Simulation summary

Formula & Symmetry & Case & Functional & Remark & Result & experiment \\
\hline
Pb2AlTaO6 & P4/mmm & on the lattice of Pb2FeTaO6 & G0W0+BSE & - & median energy of the optical transitions 6.278 eV & - \\
ordered InAs0.25Sb0.75 & R3m, no. 160 & - & r2SCAN & - & density 5.570 g/cm³; mean distance to the nearest neighbour 2.763 Å; lattice constant a 4.560 Å; lattice constant c 44.67 Å; mean distance from the As site to its 4 nearest neighbours 2.720 Å & - \\
NaLiZnS2 & P3m1, no. 156 & - & TASK & - & hole mass (harmonic mean over directions) 0.963 m_e & - \\
Ba2NiP2 & I4/mmm, no. 139 & 2 GPa & HSE06 & doubtful & calculated band gap 0.69 eV & - \\
IrAsTe & Pmn21, no. 31 & - & vdW-DF2 & without LO-TO splitting & highest zone-center phonon frequency 224 cm⁻¹ & - \\
FeSb2O6 & P-31m, no. 162 & - & PET-OMat-S (machine-learned potential) & - & lowest optical phonon at the zone centre (negative if imaginary) 121.2 cm⁻¹ & - \\
LaFe4Al8 & I4/mmm, no. 139 & -0.75% isotropic strain within the (001) plane & AM05 & - & density of states within about 0.4 eV of the Fermi level 0.632 states/eV per atom; spin polarisation near the Fermi level -33.43 %; largest spin moment on one atom 1.512 μB & - \\
Ba4CuPdSi6 & Fmm2 & - & SevenNet-0 (machine-learned potential) & - & shear modulus (Hill average) 18.78 GPa; Young's modulus (Hill average) 50.15 GPa; Poisson's ratio (Hill average) 0.335; longitudinal speed of sound in a polycrystal 3.992 km/s; transverse speed of sound in a polycrystal 1.989 km/s; elastic Debye temperature 224.6 K & - \\
Hf6Al2O & P-3m1, no. 164 & fixed Ti6Al2O cell & r2SCAN & - & density of states within about 0.2 eV of the Fermi level 0.748 states/eV per atom & - \\
ordered GaTe0.5Se0.5 & P-3m1, no. 164 & - & BEEF-vdW & - & formation energy -0.47 eV per atom & - \\
HfMnPt2 & P4/mmm, no. 123 & - & PBEsol & - & bulk modulus 220 GPa & - \\
hexagonal La2O3 & P-3m1, no. 164 & +2% uniaxial deformation along [11-20] & PBEsol & - & calculated smallest direct gap 3.874 eV & La2O3 (C-form, Ia-3): optical gap 5.6 eV (film, onset of strong absorption, UV absorption edge) \\
SnTe2 & Pa-3, no. 205 & Pbca prior to optimization & TASK & - & calculated band gap 0.00 eV & - \\
delta-TaN & Fm-3m & - & PET-OMAD-S (machine-learned potential) & - & longitudinal speed of sound in a polycrystal 6.107 km/s; transverse speed of sound in a polycrystal 3.140 km/s; elastic Debye temperature 478.7 K & - \\
Sr2WTiO6 & C2/m, no. 12 & - & SevenNet-l3i5 (machine-learned potential) & - & volume 13.0 Å³ per atom & - \\
SrPtAl & P213, no. 198 & - & r2SCAN & - & calculated band gap 0.00 eV & - \\
BaSrMgGa2P4 & Cm, no. 8 & - & PBEsol & - & volume 22.2 Å³ per atom & - \\
GaSCl & Amm2 & - & r²SCAN+D3(BJ) & - & volume 26.0 Å³ per atom & - \\
CrInO4 & P-3m1 & on the lattice of MoInO4 & vdW-DF & doubtful & hole mass (harmonic mean over directions) 3.374 m_e & - \\
YW4Cu3O12 & Im-3, no. 204 & - & r2SCAN & - & Poisson's ratio (Hill average) 0.394 & - \\
PuGa2 & P6/mmm, no. 191 & - & r2SCAN & - & density of states within about 0.2 eV of the Fermi level 0.929 states/eV per atom; mean Fermi velocity 2.508 10⁵ m/s; spin polarisation near the Fermi level 44.61 %; largest spin moment on one atom 5.329 μB & - \\
Co3Al2Se6 & R3, no. 146 & 120-degree spin ordering & HSE06 & - & largest spin moment on one atom 2.373 μB & - \\
CaLa2CoBi & Imma, no. 74 & -1% isotropic strain within the (001) plane & r2SCAN & - & volume 29.0 Å³ per atom & - \\
C7H5NO5 & P-1, no. 2 & +1.6% isotropic strain within the (100) plane & HSE06+D3 & - & calculated band gap 3.61 eV & - \\